1. Sc₆RuIn₅ intermetallic (Cmmm): r²SCAN density of states at the Fermi level 0.43 per eV per atom
2. Zr₆Co₂Zn intermetallic (Immm): r²SCAN density of states at the Fermi level 0.99 per eV per atom
3. LaMg2Co (Cmcm): r²SCAN density of states at the Fermi level 0.50 per eV per atom
4. Y₅GaSe₄ (yttrium gallium selenide) (I4/m): r²SCAN density of states at the Fermi level 0.30 per eV per atom
5. Ba2CuZrTe5 (Cmc21): r2SCAN+rVV10 density of states at the Fermi level 0.39 per eV per atom
6. Ti₂Fe₅GaB₂ (titanium iron gallium boride) (P4/mbm): r²SCAN density of states at the Fermi level 0.62 per eV per atom
7. VMoB₂ (vanadium molybdenum boride) (Pmc2₁): r²SCAN density of states at the Fermi level 0.48 per eV per atom
8. Sc₄TiRu₅ intermetallic (P4/mmm): r²SCAN density of states at the Fermi level 0.63 per eV per atom